Task: estimate the r2SCAN+rVV10 result for ZrO2:Ba (Pca2₁, 3.12% cation-site substitution, 1.56% of O sites vacant for charge balance) ((001) thin film under -1% biaxial strain, one quasirandom Zr31BaO63 supercell).
Answer: volume per cation site 33.75 Å3, average polar distortion amplitude per anion, measured from the fluorite positions 0.301 Å and mean of the two in-plane normal stresses (positive in tension) -4.3 GPa

Q: What does rev-vdW-DF2 give for the band of the antisymmetric Mo-F stretch of F bonded to Mo (mixed with the skeletal bend at Al bonded to six O; one mode per cell) at the reacting site after the step O-H* + O-MoF5* → (O)2MoF4* + HF (earlier: MoF6 binds at O-H and loses F as HF) on hydroxylated α-Al2O3(0001), with 15.3 bridging OH per nm² (1.4 nm² cell) (remark: the product may have lower forms)?
A: The average interatomic distance in the bonds that stretch is 1.939 Å.

Q: What does a collision-limit estimate on ωB97M(2)//PBE0-D3(BJ) give for the gas-phase reaction TaCl5(NHMe2) → TaCl5 + HNMe2 (remark: not checked against measurements)?
A: The common logarithm of an upper bound on the high-pressure-limit rate constant in s⁻¹ at 200 °C is 4.0, the common logarithm of an upper bound on the high-pressure-limit rate constant in s⁻¹ at 300 °C is 6.5 and the common logarithm of an upper bound on the high-pressure-limit rate constant in s⁻¹ at 400 °C is 8.3.

Q: What does transition-state theory on r2SCAN+rVV10 give for the reaction Si-O + H2O → Si-OH + H-O of one molecule with one Si-O bond in MgSiO3 (amorphous) (one bond chosen as representative, 1.62 Å long, coordination 4 O at the attacked Si and 2 Si at the leaving O, angle at that O 122°) (remark: not checked against measurements; a learned potential made the glass; other bonds change too; the highest of 2 saddles; includes the molecule's move from another atom, where it may react more easily; rough, as the saddle's unstable mode wasn't resolved; the attacked bond doesn't fully break; no tunnelling or back reaction)?
A: The decadic logarithm of the kinetic prefactor in s⁻¹ with the zero-point vibrational term at 25 °C is 13.6, the decadic logarithm of the kinetic prefactor in s⁻¹ with the zero-point vibrational term at 400 °C is 13.1 and the decadic logarithm of the kinetic prefactor in s⁻¹ with the zero-point vibrational term at 900 °C is 13.0.